Relaxed structures from a DFT study of these cases:
- an O vacancy with added 2 F near the interface of HfO2/SiO2 on Si(001) (model 2)
- an O vacancy near the interface of HfO2/SiO2 on Si(001) (model 2)

They can include metastable forms and reference structures, such as a clean host or a free molecule. Learned potentials proposed many of the starting structures, and made any amorphous part.

A periodic cell (F2H4Hf33O129Si122, charge +2), relaxed in HSE06:
290
Lattice="10.8885 0 0 0 10.8885 0 -0.2638 -0.329 39.0348" pbc="T T T"
O 7.987 7.958 0.217
O 2.761 8.056 0.296
O 2.702 2.559 0.377
Si 9.047 9.158 0.548
Si 7.383 1.612 0.643
Si 1.674 6.879 0.598
Si 1.604 1.409 0.722
Si 8.999 3.419 0.724
Si 6.861 6.861 0.662
Si 3.874 9.175 0.733
Si 3.776 3.7 0.8
Si 10.801 8.009 1.73
Si 5.496 2.508 1.852
Si 8.051 5.221 1.9
Si 10.801 2.514 1.951
Si 2.7 10.714 2.029
Si 8.126 10.74 2.038
Si 2.645 5.296 2.069
Si 5.399 8.016 2.072
Si 9.491 6.618 3.185
Si 1.249 9.321 3.247
Si 4.124 1.187 3.299
Si 1.236 3.921 3.333
Si 6.727 3.899 3.314
Si 9.554 1.127 3.377
Si 4.056 6.612 3.392
Si 6.733 9.414 3.386
Si 8.132 2.533 4.641
Si 2.697 2.557 4.616
Si 2.636 7.992 4.641
Si 8.147 7.983 4.609
Si 5.398 5.233 4.714
Si 10.791 5.295 4.661
Si -0.01 10.657 4.712
Si 5.382 10.734 4.742
Si 1.364 1.172 5.998
Si 6.776 1.202 6.04
Si 4.022 3.892 6.049
Si 9.465 3.904 6.016
Si 1.3 6.627 6.011
Si 6.785 6.623 5.998
Si 4.001 9.338 6.026
Si 9.484 9.316 6.035
Si -0.022 2.534 7.336
Si 5.39 7.964 7.349
Si 5.415 2.55 7.396
Si 2.661 5.275 7.378
Si 8.118 5.265 7.373
Si -0.039 7.968 7.39
Si 2.684 10.71 7.389
Si 8.12 10.702 7.372
Si 4.057 1.173 8.729
Si 9.495 1.185 8.707
Si 1.316 3.896 8.721
Si 4.035 6.623 8.749
Si 9.484 6.604 8.733
Si 1.327 9.337 8.735
Si 6.753 9.32 8.707
Si 6.775 3.921 8.755
Si 2.704 2.55 10.061
Si 8.178 2.575 10.091
Si -0.056 5.239 10.083
Si 5.394 5.255 10.111
Si 2.686 7.998 10.123
Si 8.114 7.964 10.07
Si -0.064 10.682 10.051
Si 5.409 10.682 10.06
Si 1.299 1.18 11.34
Si 6.799 1.162 11.356
Si 1.287 6.599 11.427
Si 9.489 9.298 11.425
Si 4.066 3.866 11.473
Si 9.518 3.926 11.528
Si 6.773 6.615 11.458
Si 4.058 9.385 11.477
Si 2.612 10.767 12.734
Si 8.17 10.751 12.724
Si 0.054 2.512 12.795
Si 5.489 2.457 12.774
Si 2.672 5.265 12.764
Si -0.087 7.923 12.817
Si 5.419 7.986 12.82
Si 8.097 5.275 12.886
Si 6.998 9.239 14.049
Si 9.57 1.14 14.123
Si 3.921 1.293 14.096
Si 4.042 6.604 14.12
Si 1.302 9.345 14.054
Si 1.461 3.814 14.199
Si 6.752 3.835 14.212
Si 9.401 6.659 14.32
Si 10.712 5.004 15.299
F 6.137 10.276 15.322
Si 5.017 4.899 15.356
Si 2.773 8.119 15.364
Si 8.29 2.542 15.484
Si 3.408 3.165 15.491
Si 10.736 10.501 15.453
Si 8.418 8.387 15.719
Si 4.521 10.687 15.749
F 9.489 3.813 15.854
O 3.844 9.249 15.928
O 9.636 9.419 16.021
H 0.503 0.268 16.616
O 1.954 7.414 16.563
O 0.385 5.288 16.757
H 5.364 5.255 16.757
O 8.03 1.975 16.953
O 3.702 2.825 17.082
O 7.546 8.368 17.098
O 4.725 0.478 17.159
Si 1.129 6.46 17.574
Si 4.522 1.821 18.065
O -0.053 7.311 18.233
O 7.488 -0.14 18.408
Si 7.558 1.491 18.47
O 2.14 5.653 18.526
O 6.039 2.125 18.571
Si 7.523 9.13 18.57
O 3.779 7.549 19.036
O 3.518 1.641 19.318
O 8.857 8.664 19.339
O 6.233 8.579 19.39
O 4.123 10.086 19.419
O 8.603 2.04 19.55
Si 10.269 7.908 19.636
Si 3.046 6.264 19.722
Si 4.671 8.631 19.853
O 4.202 5.291 20.229
Si 3.558 0.388 20.332
O 0.519 8.787 20.28
O 10.399 3.848 20.549
O 9.861 6.623 20.587
Si 9.6 2.449 20.841
O 6.781 5.812 20.825
O 1.97 6.599 20.899
O 2.139 -0.092 20.962
O 10.674 1.198 21.024
Si 5.387 5.173 21.331
O 4.19 8.43 21.392
O 4.502 0.699 21.575
O 5.477 3.615 21.695
O 6.91 10.461 21.707
Hf 8.227 6.698 21.82
Hf 1.882 8.534 21.757
Hf 0.213 5.25 21.866
Si 0.944 0.574 21.958
O 8.7 2.505 22.182
O 9.054 8.649 22.209
Si 5.655 0.218 22.554
O 6.788 7.982 22.685
Si 7.67 9.38 22.668
O 0.599 10.036 22.696
O 5.044 5.826 22.818
O 9.227 5.445 22.892
O 1.632 1.581 22.96
O -0.014 3.663 23.024
O 0.529 7.391 22.979
O 1.982 5.053 23.129
O 6.081 1.494 23.458
O 2.889 8.207 23.523
Hf 5.393 3.497 23.641
Hf 4.894 7.743 23.689
O 5.38 9.99 23.718
Hf 9.113 3.352 23.954
O 8.15 10.111 24.024
Hf 1.599 3.214 24.14
Hf 10.316 8.901 24.08
O 3.651 2.806 24.318
O 7.184 3.999 24.27
Hf 1.919 6.593 24.49
O 8.903 7.751 24.993
Hf 6.699 0.395 25.244
O -0.138 2.438 25.223
O 3.777 6.575 25.2
O 8.262 1.876 25.283
O 0.607 5.234 25.338
O 6.114 7.519 25.327
O 0.061 10.27 25.446
O 0.61 7.839 25.615
O 5.193 4.373 25.85
O 9.065 4.493 25.917
O 5.807 1.971 26.091
Hf 9.937 6.352 26.134
O 2.037 3.376 26.151
Hf 9.805 0.851 26.309
Hf 3.9 2.733 26.432
Hf 7.148 3.609 26.402
Hf 7.458 8.557 26.507
O 5.722 10.048 26.47
O 8.22 10.475 26.521
Hf 5.131 6.279 26.789
Hf 0.214 3.721 27.046
O 3.087 8.773 27.249
Hf 1.198 9.443 27.207
O 3.326 0.964 27.263
O 6.808 5.227 27.542
O 8.933 7.543 27.502
O 9.725 2.34 27.698
O 0.054 0.075 27.9
O 10.687 5.555 27.86
O 6.22 7.761 27.876
Hf 4.484 10.1 28.157
O 7.205 2.786 28.296
O 3.867 3.478 28.335
O 3.798 6.179 28.276
O 1.107 2.723 28.539
O 0.723 8.006 28.487
O 6.453 10.095 29.095
Hf 2.88 1.869 29.184
O 2.299 10.041 29.2
Hf 9.903 7.109 29.32
Hf 2.698 7.701 29.293
O 4.599 0.822 29.432
Hf 10.495 1.383 29.468
Hf 7.155 4.477 29.534
O 8.6 0.754 29.646
Hf 6.593 1.259 29.582
O 4.432 8.602 29.672
O 8.865 5.422 29.76
Hf 6.375 8.11 29.923
Hf 4.116 4.762 30.032
O 5.918 6.01 30.007
O 8.519 8.405 30.099
O 5.645 3.181 30.275
O 1.486 1.243 30.502
O 2.706 6.032 30.549
O 2.89 3.254 30.821
O 10.485 10.479 30.812
O -0.179 6.421 31.021
O 10.482 2.839 31.053
O 1.789 8.219 31.103
Hf 1.613 10.188 31.205
Hf 8.508 10.304 31.258
O 7.836 3.791 31.376
O 7.002 1.094 31.516
Hf 9.684 4.701 31.591
O 6.76 9.187 31.698
Hf 1.369 2.717 32.034
O 3.357 10.384 32.083
O 4.935 4.732 32.153
Hf 6.132 2.857 32.329
Hf 1.538 6.518 32.273
O 0.79 4.571 32.5
O 5.377 7.412 32.618
O 1.122 0.743 32.925
O 4.683 1.603 32.898
Si 6.169 8.731 33.15
Si 4.735 5.999 33.176
O 8.854 10.325 33.23
Si 4.179 0.135 33.3
O 9.007 5.354 33.31
O 3.172 6.237 33.382
O 0.57 7.586 33.622
O 5.287 9.929 33.772
O 6.569 3.316 34.189
O 7.388 8.429 34.18
Si 1.666 0.92 34.438
O 1.585 2.613 34.404
O 5.605 5.753 34.505
O 3.149 0.347 34.578
Si 8.545 9.522 34.598
Si 9.242 5.134 34.877
O 10.191 3.807 35.046
Si 0.025 7.633 35.118
Si 6.402 4.535 35.205
O 9.9 8.892 35.243
Si 0.805 3.559 35.548
O 0.747 0.393 35.647
O 10.031 6.352 35.555
O 7.874 4.969 35.709
O 1.641 4.891 35.785
O 7.911 10.397 35.831
O 1.322 7.537 36.134
O 5.494 4.246 36.513
Si 1.936 6.164 36.751
O 0.747 2.654 36.889
Si 0.244 1.118 37.008
O 3.552 6.178 36.955
O 9.536 1.07 37.143
Si 8.362 -0.035 37.3
Si 4.697 5.183 37.542
O 7.136 0.654 38.141
O 1.169 5.874 38.173
O 8.999 9.628 38.182
O 0.882 0.442 38.329
H 9.112 3.486 38.38
O 5.772 6.056 38.389
O 3.968 4.121 38.498
H 4.236 9.433 38.558

A periodic cell (F2H4Hf33O129Si122), relaxed in HSE06:
290
Lattice="10.8885 0 0 0 10.8885 0 -0.2638 -0.329 39.0348" pbc="T T T"
O 7.953 7.966 0.202
O 2.729 8.056 0.277
O 2.668 2.561 0.364
Si 1.642 6.882 0.609
Si 9.017 9.159 0.56
Si 1.577 1.41 0.735
Si 7.353 1.614 0.65
Si 8.966 3.421 0.735
Si 6.837 6.866 0.676
Si 3.838 9.173 0.742
Si 3.745 3.698 0.803
Si 10.768 8.009 1.738
Si 5.461 2.507 1.856
Si 8.021 5.223 1.909
Si 10.769 2.513 1.957
Si 2.667 10.712 2.037
Si 8.088 10.739 2.042
Si 2.613 5.295 2.069
Si 5.364 8.015 2.076
Si 9.457 6.62 3.196
Si 4.09 1.187 3.306
Si 1.203 3.923 3.338
Si 6.69 3.9 3.318
Si 1.212 9.322 3.256
Si 9.517 1.127 3.382
Si 4.02 6.611 3.397
Si 6.693 9.414 3.394
Si 8.092 2.532 4.646
Si 2.659 2.555 4.623
Si 2.598 7.99 4.647
Si 8.108 7.983 4.618
Si 5.359 5.231 4.72
Si 10.756 5.295 4.668
Si 10.837 10.656 4.719
Si 5.342 10.734 4.752
Si 1.324 1.171 6.003
Si 6.737 1.202 6.047
Si 9.423 3.904 6.018
Si 1.261 6.629 6.02
Si 6.743 6.623 6.004
Si 3.954 9.339 6.033
Si 9.441 9.318 6.044
Si 3.983 3.89 6.055
Si 10.822 2.534 7.337
Si 5.372 2.545 7.404
Si 2.621 5.273 7.382
Si 8.073 5.26 7.378
Si 5.348 7.97 7.352
Si 10.805 7.969 7.397
Si 2.631 10.704 7.402
Si 8.078 10.703 7.383
Si 4.012 1.164 8.733
Si 9.454 1.189 8.714
Si 1.27 3.895 8.72
Si 3.993 6.626 8.745
Si 9.435 6.605 8.732
Si 6.705 9.326 8.716
Si 6.732 3.915 8.763
Si 1.264 9.341 8.757
Si 2.65 2.539 10.055
Si 8.135 2.566 10.104
Si 10.78 5.237 10.076
Si 5.355 5.264 10.104
Si 2.64 7.995 10.118
Si 8.066 7.962 10.071
Si 5.362 10.685 10.078
Si 10.752 10.684 10.082
Si 1.249 1.179 11.355
Si 6.765 1.154 11.379
Si 4.021 3.865 11.44
Si 1.23 6.603 11.415
Si 9.474 3.931 11.531
Si 6.728 6.619 11.46
Si 9.384 9.32 11.458
Si 4.016 9.358 11.482
Si 5.449 2.493 12.746
Si 2.612 5.241 12.724
Si 2.585 10.764 12.732
Si 0.005 2.521 12.805
Si 10.745 7.946 12.792
Si 5.411 7.994 12.831
Si 8.027 10.691 12.816
Si 8.07 5.301 12.886
Si 3.988 6.585 14.041
Si 1.25 9.344 14.044
Si 3.98 1.213 14.065
Si 9.49 1.154 14.089
Si 1.417 3.835 14.194
Si 6.747 3.857 14.201
Si 9.356 6.72 14.301
Si 6.623 9.425 14.292
Si 4.952 4.88 15.284
Si 10.638 5.019 15.29
Si 2.769 8.114 15.303
F 6.722 1.157 15.43
Si 3.414 3.078 15.395
Si 10.653 10.516 15.403
Si 7.956 2.236 15.472
Si 4.836 10.48 15.537
F 9.502 3.928 15.702
Si 8.269 8.458 15.666
O 3.83 9.221 15.841
O 9.521 9.461 15.972
H 0.423 0.253 16.581
O 2.04 7.406 16.573
O 0.38 5.327 16.737
H 5.247 5.251 16.696
O 4.881 0.269 17.033
O 3.791 2.667 16.963
O 8.288 2.109 17.072
O 7.573 8.316 17.16
Si 1.168 6.462 17.524
Si 4.624 1.623 17.881
O 0.032 7.365 18.221
Si 7.655 1.487 18.437
O 7.626 10.731 18.417
O 6.097 2.017 18.482
O 2.133 5.637 18.533
Si 7.587 9.121 18.576
O 3.908 7.428 19.075
O 3.609 1.506 19.168
O 8.885 8.613 19.413
O 4.104 9.955 19.431
O 6.316 8.596 19.47
O 8.597 2.006 19.645
Si 10.339 7.915 19.61
Si 3.069 6.195 19.712
Si 4.749 8.553 19.875
Si 3.621 0.343 20.257
O 4.163 5.172 20.276
O 0.558 8.797 20.314
O 10.441 3.805 20.601
O 9.953 6.612 20.565
O 6.766 5.825 20.777
Si 9.631 2.399 20.858
O 2.012 6.589 20.905
O 2.212 -0.091 20.977
O 10.724 1.164 21.035
Si 5.411 5.126 21.3
O 4.262 8.36 21.429
O 4.579 0.684 21.496
O 5.582 3.579 21.687
Hf 8.254 6.725 21.702
Hf 1.948 8.523 21.732
Hf 0.234 5.255 21.837
O 6.986 10.487 21.754
Si 1.009 0.562 21.956
O 8.777 2.444 22.24
O 9.097 8.664 22.262
Si 5.683 0.227 22.537
O 6.82 7.966 22.651
Si 7.691 9.368 22.7
O 0.677 10.03 22.719
O 9.194 5.466 22.81
O 5.081 5.759 22.817
O 1.652 1.599 22.964
O 0.572 7.379 22.986
O -0.005 3.741 23.093
O 2.027 5.046 23.138
O 6.061 1.498 23.482
O 2.921 8.199 23.528
Hf 5.412 3.549 23.625
Hf 4.922 7.734 23.637
O 5.379 9.984 23.686
Hf 9.123 3.35 23.959
Hf 1.618 3.218 24.145
Hf 10.376 8.876 24.055
O 8.1 10.046 24.11
O 3.684 2.839 24.329
O 7.2 3.998 24.295
Hf 1.96 6.582 24.481
O 8.958 7.734 24.996
Hf 6.689 0.406 25.248
O -0.128 2.433 25.232
O 3.818 6.566 25.191
O 8.269 1.876 25.295
O 6.145 7.526 25.296
O 0.656 5.241 25.376
O 0.062 10.262 25.449
O 0.658 7.842 25.624
O 5.22 4.384 25.875
O 9.096 4.502 25.934
Hf 9.98 6.356 26.145
O 5.829 1.972 26.154
O 2.048 3.349 26.163
Hf 9.812 0.847 26.312
Hf 3.928 2.757 26.43
Hf 7.171 3.612 26.413
Hf 7.512 8.569 26.446
O 5.717 10.052 26.459
O 8.219 10.498 26.562
Hf 5.169 6.305 26.774
Hf 0.227 3.72 27.045
O 3.099 8.802 27.243
Hf 1.203 9.436 27.185
O 3.346 0.985 27.277
O 6.838 5.239 27.549
O 8.972 7.566 27.496
O 9.742 2.335 27.705
O 6.283 7.78 27.845
O 0.075 0.073 27.903
O -0.186 5.553 27.884
Hf 4.494 10.134 28.146
O 7.24 2.806 28.319
O 3.876 3.51 28.337
O 3.832 6.213 28.269
O 0.748 8.009 28.488
O 1.117 2.734 28.552
O 6.467 10.128 29.089
Hf 2.901 1.901 29.188
O 2.321 10.04 29.216
Hf 9.927 7.12 29.315
Hf 2.723 7.729 29.291
O 4.614 0.847 29.443
Hf 10.518 1.387 29.468
Hf 7.169 4.499 29.537
Hf 6.611 1.278 29.586
O 4.465 8.621 29.65
O 8.619 0.771 29.667
O 8.875 5.446 29.774
Hf 6.412 8.14 29.879
Hf 4.135 4.794 30.026
O 5.937 6.041 30.005
O 8.55 8.43 30.091
O 5.655 3.208 30.274
O 1.512 1.256 30.505
O 2.72 6.053 30.542
O 2.903 3.284 30.825
O 10.506 10.489 30.82
O -0.163 6.433 31.023
O 10.498 2.846 31.058
O 1.811 8.232 31.111
Hf 1.636 10.201 31.206
Hf 8.527 10.315 31.264
O 7.85 3.799 31.377
O 7.004 1.11 31.523
Hf 9.699 4.712 31.593
O 6.779 9.183 31.686
Hf 1.387 2.73 32.037
O 3.378 10.391 32.089
O 4.955 4.761 32.15
Hf 6.14 2.879 32.327
Hf 1.55 6.531 32.274
O 0.801 4.583 32.5
O 5.356 7.444 32.644
O 1.144 0.755 32.927
O 4.676 1.635 32.886
Si 6.18 8.751 33.143
Si 4.742 6.018 33.185
O 8.859 10.341 33.236
Si 4.195 0.161 33.299
O 9.009 5.366 33.305
O 3.175 6.231 33.386
O 0.576 7.592 33.621
O 5.323 9.972 33.761
O 6.567 3.328 34.19
O 7.398 8.438 34.171
Si 1.679 0.935 34.444
O 1.591 2.627 34.404
O 5.616 5.766 34.507
O 3.167 0.367 34.579
Si 8.548 9.534 34.605
Si 9.242 5.142 34.874
O 10.191 3.815 35.031
Si 0.03 7.64 35.119
Si 6.398 4.542 35.215
O 9.908 8.902 35.237
O 10.026 6.363 35.548
O 0.761 0.402 35.646
Si 0.801 3.567 35.551
O 7.876 4.972 35.707
O 1.628 4.903 35.784
O 7.903 10.395 35.833
O 1.322 7.542 36.132
O 5.482 4.25 36.51
Si 1.926 6.168 36.767
O 0.734 2.658 36.883
Si 0.236 1.118 37.011
O 3.542 6.174 36.954
O 9.528 1.065 37.116
Si 8.349 -0.032 37.31
Si 4.682 5.177 37.557
O 7.124 0.667 38.132
O 1.143 5.877 38.171
O 8.982 9.631 38.185
O 0.865 0.442 38.328
H 9.072 3.476 38.383
O 5.757 6.047 38.391
O 3.941 4.105 38.484
H 4.199 9.433 38.564

A periodic cell (F2H4Hf33O129Si122, charge +1, net moment 1 μB), relaxed in HSE06:
290
Lattice="10.8885 0 0 0 10.8885 0 -0.2638 -0.329 39.0348" pbc="T T T"
O 8.008 7.937 0.197
O 2.783 8.033 0.279
O 2.726 2.537 0.359
Si 9.066 9.138 0.54
Si 7.401 1.593 0.645
Si 1.691 6.861 0.6
Si 1.628 1.39 0.717
Si 9.02 3.397 0.721
Si 6.882 6.841 0.652
Si 3.895 9.151 0.727
Si 3.795 3.68 0.796
Si 10.821 7.992 1.727
Si 5.516 2.49 1.848
Si 10.825 2.493 1.944
Si 8.073 5.201 1.891
Si 2.724 10.692 2.02
Si 8.149 10.718 2.03
Si 2.665 5.275 2.063
Si 5.421 7.992 2.062
Si 9.514 6.596 3.178
Si 1.275 9.3 3.243
Si 4.149 1.162 3.293
Si 1.26 3.898 3.326
Si 6.753 3.878 3.308
Si 9.581 1.103 3.37
Si 4.082 6.587 3.385
Si 6.76 9.386 3.373
Si 2.722 2.533 4.609
Si 8.16 2.509 4.634
Si 2.664 7.967 4.635
Si 8.172 7.959 4.603
Si 5.424 5.21 4.708
Si 10.817 5.271 4.652
Si 0.016 10.636 4.708
Si 5.414 10.705 4.729
Si 1.393 1.15 5.993
Si 6.808 1.169 6.028
Si 4.049 3.866 6.04
Si 9.494 3.881 6.008
Si 1.327 6.602 6.002
Si 6.812 6.601 5.991
Si 4.035 9.312 6.015
Si 9.51 9.292 6.028
Si 0.007 2.513 7.332
Si 5.422 7.941 7.346
Si 5.442 2.512 7.376
Si 2.688 5.249 7.369
Si 8.147 5.241 7.363
Si -0.012 7.944 7.379
Si 2.72 10.685 7.374
Si 8.153 10.677 7.372
Si 4.087 1.145 8.722
Si 9.537 1.158 8.707
Si 1.347 3.873 8.72
Si 6.806 3.877 8.723
Si 4.064 6.593 8.738
Si 9.511 6.583 8.723
Si 1.365 9.311 8.711
Si 6.786 9.297 8.709
Si -0.004 10.656 10.04
Si 2.734 2.52 10.059
Si 8.206 2.547 10.078
Si -0.028 5.221 10.075
Si 5.425 5.2 10.072
Si 8.154 7.942 10.071
Si 2.713 7.976 10.105
Si 5.435 10.658 10.061
Si 1.351 1.147 11.359
Si 6.837 1.137 11.351
Si 1.311 6.587 11.418
Si 6.793 6.556 11.405
Si 9.544 9.293 11.412
Si 4.101 3.833 11.463
Si 9.548 3.9 11.513
Si 4.081 9.349 11.47
Si 2.694 5.239 12.737
Si 5.458 7.922 12.748
Si 8.197 10.703 12.703
Si 5.519 2.424 12.772
Si 0.078 2.486 12.788
Si -0.051 7.914 12.825
Si 2.681 10.755 12.772
Si 8.127 5.258 12.86
Si 6.948 9.223 13.957
Si 9.575 1.119 14.103
Si 4.07 6.581 14.071
Si 1.347 9.336 14.078
Si 4.042 1.226 14.161
Si 1.48 3.806 14.179
Si 6.786 3.819 14.189
Si 9.376 6.678 14.305
Si 5.043 4.882 15.316
Si 10.717 5.016 15.265
Si 2.869 8.121 15.351
Si 10.72 10.477 15.441
Si 8.305 2.522 15.482
Si 3.433 3.151 15.482
Si 8.32 8.432 15.669
F 9.524 3.796 15.846
O 4.026 9.162 15.89
Si 4.608 10.668 15.897
O 9.575 9.426 15.977
F 6.192 10.658 16.134
H 0.46 0.226 16.628
O 2.033 7.436 16.566
O 0.422 5.325 16.715
H 5.398 5.262 16.71
O 8.046 1.991 16.973
O 3.648 2.952 17.122
O 7.545 8.335 17.111
O 4.057 0.469 17.235
Si 1.161 6.493 17.534
Si 4.333 1.824 18.071
O -0.021 7.343 18.208
Si 7.498 1.458 18.439
O 5.925 1.958 18.441
O 2.138 5.697 18.538
O 7.541 10.719 18.469
Si 7.519 9.101 18.562
O 3.711 7.664 19.105
O 3.462 1.75 19.441
O 6.226 8.57 19.408
O 8.828 8.598 19.366
O 8.479 2.065 19.573
Si 10.278 7.905 19.607
O 4.214 10.183 19.555
Si 3.025 6.325 19.73
Si 4.686 8.685 19.915
O 4.202 5.365 20.221
O 0.497 8.803 20.284
Si 3.541 0.468 20.408
O 10.344 3.837 20.556
O 9.888 6.62 20.575
Si 9.524 2.442 20.825
O 6.776 5.839 20.82
O 1.953 6.62 20.926
O 2.11 -0.081 20.974
O 10.61 1.193 21.005
Si 5.38 5.205 21.316
O 4.222 8.439 21.459
O 4.419 0.775 21.703
O 5.463 3.643 21.673
O 6.858 10.503 21.735
Hf 0.181 5.252 21.838
Hf 8.226 6.746 21.777
Hf 1.852 8.56 21.756
Si 0.892 0.59 21.938
O 8.668 2.502 22.2
O 9.032 8.694 22.211
Si 5.62 0.265 22.603
O 6.773 8.008 22.682
Si 7.64 9.414 22.672
O 0.561 10.06 22.698
O 5.036 5.828 22.822
O 1.575 1.613 22.932
O 9.192 5.478 22.862
O -0.051 3.699 23.041
O 0.502 7.419 22.987
O 1.959 5.063 23.126
O 6.069 1.538 23.504
O 2.859 8.233 23.533
Hf 5.361 3.557 23.622
Hf 4.868 7.77 23.666
O 5.367 10.027 23.763
Hf 9.079 3.365 23.951
O 8.128 10.13 24.036
Hf 1.572 3.229 24.131
Hf 10.29 8.92 24.073
O 3.635 2.823 24.309
O 7.155 4.016 24.277
Hf 1.895 6.607 24.479
O 8.884 7.764 24.998
O -0.163 2.449 25.22
O 3.756 6.583 25.186
Hf 6.679 0.413 25.265
O 8.239 1.896 25.3
O 0.593 5.249 25.346
O 6.091 7.536 25.32
O 0.047 10.284 25.443
O 0.593 7.854 25.622
O 5.168 4.38 25.844
O 9.045 4.509 25.921
O 2.014 3.376 26.145
Hf 9.92 6.367 26.134
O 5.793 1.967 26.161
Hf 9.79 0.862 26.308
Hf 3.882 2.74 26.419
Hf 7.124 3.617 26.403
Hf 7.441 8.566 26.498
O 5.71 10.051 26.486
O 8.207 10.486 26.53
Hf 5.111 6.294 26.773
Hf 0.198 3.734 27.041
O 3.073 8.784 27.246
Hf 1.183 9.448 27.19
O 3.298 0.972 27.26
O 6.779 5.234 27.542
O 8.916 7.552 27.504
O 9.719 2.346 27.699
O 0.049 0.083 27.896
O 10.672 5.568 27.862
O 6.21 7.765 27.872
Hf 4.469 10.112 28.16
O 7.22 2.805 28.306
O 3.85 3.489 28.324
O 3.784 6.192 28.268
O 1.094 2.742 28.542
O 0.712 8.021 28.486
O 6.442 10.105 29.101
Hf 2.866 1.881 29.174
O 2.297 10.048 29.204
Hf 9.896 7.12 29.315
Hf 2.686 7.713 29.287
O 4.592 0.841 29.422
Hf 10.488 1.391 29.463
Hf 7.145 4.492 29.532
O 8.594 0.758 29.64
Hf 6.589 1.272 29.571
O 4.423 8.608 29.669
O 8.853 5.437 29.762
Hf 6.366 8.12 29.915
Hf 4.106 4.771 30.02
O 5.903 6.023 30.007
O 8.512 8.416 30.097
O 5.636 3.192 30.265
O 1.479 1.251 30.497
O 2.698 6.04 30.541
O 2.883 3.264 30.817
O 10.48 10.485 30.808
O -0.185 6.426 31.016
O 10.472 2.843 31.054
O 1.78 8.226 31.101
Hf 1.609 10.196 31.2
Hf 8.501 10.309 31.251
O 7.827 3.801 31.373
O 6.994 1.104 31.506
Hf 9.678 4.708 31.586
O 6.753 9.192 31.695
Hf 1.364 2.722 32.03
O 4.93 4.738 32.147
O 3.355 10.385 32.078
Hf 6.123 2.865 32.319
Hf 1.534 6.522 32.268
O 0.785 4.576 32.494
O 5.37 7.418 32.619
O 1.121 0.746 32.918
O 4.677 1.608 32.889
Si 6.167 8.735 33.147
Si 4.731 6.003 33.172
O 8.851 10.325 33.223
Si 4.178 0.139 33.294
O 9.008 5.358 33.308
O 3.168 6.239 33.376
O 0.571 7.584 33.621
O 5.287 9.936 33.769
O 6.571 3.318 34.176
O 7.388 8.43 34.174
Si 1.665 0.923 34.432
O 1.583 2.616 34.394
O 5.606 5.753 34.496
O 3.148 0.351 34.571
Si 8.548 9.522 34.593
Si 9.243 5.134 34.875
O 10.191 3.807 35.041
Si 0.029 7.629 35.119
Si 6.401 4.532 35.197
O 9.904 8.889 35.233
Si 0.805 3.558 35.546
O 0.749 0.392 35.637
O 10.03 6.351 35.554
O 7.873 4.968 35.702
O 1.641 4.89 35.776
O 7.917 10.394 35.826
O 1.327 7.53 36.131
O 5.49 4.234 36.498
Si 1.943 6.157 36.752
O 0.75 2.648 36.881
O 3.56 6.165 36.946
Si 0.252 1.11 37.007
O 9.545 1.057 37.137
Si 8.372 -0.049 37.3
Si 4.706 5.171 37.541
O 7.147 0.638 38.136
O 1.177 5.861 38.169
O 9.014 9.608 38.167
O 0.9 0.43 38.317
H 9.129 3.459 38.373
O 5.791 6.04 38.372
O 3.979 4.106 38.49
H 4.255 9.406 38.548
